Computed values

Task: estimate the r2SCAN+rVV10 result for chromium diselenide (space group R3m) (600 K).
Answer: median free path (heat carriers) 43 nm, median speed (heat carriers) 2.6 km/s and median lifetime (heat carriers) 13 ps

Q: What does r²SCAN give for YMgCrS4 (space group Imma) (at 300 K)?
A: The median free path (heat carriers) is 120 nm, the median speed (heat carriers) is 2.8 km/s and the median lifetime (heat carriers) is 32 ps.

Experimentally, TaSi2 (P6422) has a linear thermal expansion coefficient of 8.9 10⁻⁶/K (hexagonal, in the basal plane, 293 to 1273 K) and a linear thermal expansion coefficient of 8.8 10⁻⁶/K (along c, 293 to 1273 K).
Task: estimate the r²SCAN result for C40 TaSi2 (space group P6422).
Answer: thermal expansion at 300 K (a) 7.2 ppm/K, thermal expansion at 300 K (b) 7.2 ppm/K and thermal expansion at 300 K (c) 7.1 ppm/K

Task: estimate the HSE06 with spin–orbit coupling result for n-type conduction in CsNiCl3-type caesium cadmium bromide.
Answer: highest power factor over relaxation time (300 K) 2.6 ×10¹⁰ W/(m K² s), highest power factor over relaxation time (600 K) 9.3 ×10¹⁰ W/(m K² s) and highest power factor over relaxation time (900 K) 18 ×10¹⁰ W/(m K² s)

Task: estimate the r²SCAN result for Ga2GeO5 (space group Cmcm) (300 K).
Answer: cubic forces at classical thermal displacements percent of harmonic 13, four phonon percent of heat carrying phonons scattering 20 and tunnelling percent of conductivity 18

Task: estimate the r²SCAN result for copper uranate (space group P21/c) (600 K).
Answer: frequency below which heat is carried (50%) 57 cm-1 and frequency below which heat is carried (90%) 191 cm-1

Q: What does HSE06 with spin–orbit coupling give for electrons in SrBi2Nb2O9 (space group Cmc21)?
A: The Seebeck coefficient at 300 K (doping 1e+18 per cm³) is -552 μV/K, the Seebeck coefficient at 300 K (doping 1e+19 per cm³) is -355 μV/K, the Seebeck coefficient at 300 K (doping 1e+20 per cm³) is -168 μV/K and the Seebeck coefficient at 300 K (doping 1e+21 per cm³) is -32 μV/K.

Task: estimate the r²SCAN result for Ta4N5 (space group I4/m) (at 600 K).
Answer: frequency below which heat is carried (50%) 78 cm-1 and frequency below which heat is carried (90%) 162 cm-1